Simulation summary

We ran GGA-PBEsol on Ga4BAs5 (R3m) (+1% uniaxial strain along [11-20]) and found that its strain energy per atom is 0.664 meV/atom and its σ_uniaxial (tensile > 0) is 1.051 GPa.
When ordered FrBa₀.₅Sr₀.₅F₃ (No. 225) (-2% isotropic strain within the (111) plane) is calculated with r²SCAN+D3(BJ) (remark: doubtful: the cell may not be fully relaxed), the strain energy per atom is 2.630 meV/atom and the average in-plane normal stress (+ tensile, − compressive) is -0.901 GPa.
When ordered MoS₀.₅SeTe₀.₅ (No. 6) (-2% isotropic strain within the (001) plane) is calculated with SevenNet-l3i5+D3(BJ) (machine-learned potential), the strain energy per atom is 9.633 meV/atom and the average in-plane normal stress (+ tensile, − compressive) is -3.896 GPa.
We ran r²SCAN on ordered Si₀.₅Ge₀.₅ (No. 186) ((101̄0) plane strained biaxially by +1%, remaining dimensions unchanged) and found that its strain energy per atom is 2.805 meV/atom and its average in-plane normal stress (+ tensile, − compressive) is 2.066 GPa.
We ran r²SCAN+SOC on orthorhombic zirconium molybdate (+2% uniaxial deformation along [001]) and found that its strain energy per atom is 1.889 meV/atom and its σ_uniaxial (tensile > 0) is 1.602 GPa.
We ran GGA-PBEsol on TiNH (No. 216) ([001]–[110] shear strain: +1.5%) and found that its strain energy per atom is -0.930 meV/atom and its shear component of the stress tensor is -0.218 GPa.
We ran PET-OMat-S+D3(BJ) (machine-learned potential) on ZnSiN2 (R3m) (-1% biaxial strain in the (10-10) plane) and found that its strain energy per atom is 2.331 meV/atom and its average in-plane normal stress (+ tensile, − compressive) is -3.616 GPa.
When Na₂LiTlI₄ (No. 65) ((010) plane strained biaxially by +1%, remaining dimensions unchanged) is calculated with r²SCAN, the strain energy per atom is 0.893 meV/atom and the average in-plane normal stress (+ tensile, − compressive) is 0.400 GPa.
We ran PET-OMat-S (machine-learned potential) on YScInN3 (I4mm) (+0.8% biaxial strain in the (001) plane) and found that its strain energy per atom is 1.405 meV/atom and its average in-plane normal stress (+ tensile, − compressive) is 2.073 GPa.
We ran GGA-PBEsol on LaScTa₂O₈ (No. 5) (-2% isotropic strain within the (100) plane) and found that its strain energy per atom is 9.735 meV/atom and its average in-plane normal stress (+ tensile, − compressive) is -6.588 GPa.
We ran r²SCAN on Al₃B₂P₃As₂ (No. 160) (+0.75% isotropic strain within the (0001) plane) and found that its strain energy per atom is 1.282 meV/atom and its average in-plane normal stress (+ tensile, − compressive) is 1.515 GPa.
We ran WC on Ca₄PCl₅ (No. 12) (ε = +2% along [100], all other strain components zero) and found that its strain energy per atom is 2.035 meV/atom and its σ_uniaxial (tensile > 0) is 1.156 GPa.